First-principles data

Crystal  System  Method  Remark  Net s spin on the atom (in its PAW sphere) [electrons]  Net p spin on the atom (in its PAW sphere) [electrons]  Net d spin on the atom (in its PAW sphere) [electrons]
a-InGaZnO4 (low density, 4.75 g/cc)  Zn atom (neighbours O at 1.93, 1.93 and 2.00 Å; H at 1.75 Å; nearest metal Ga at 2.85 Å; 1.75 Å from the defect) at an O vacancy holding one H (charge 0; as H on metal; the missing O was bonded to 3 In; nearest metals In at 1.8 Å, In at 2.0 Å, In at 2.2 Å, Zn at 3.1 Å and Zn at 3.3 Å)  HSE06 on r2SCAN geometries  a learned potential made the glass; it may ionize in a larger cell; this form is never the stable one in HSE06  0.014  0.020  0.007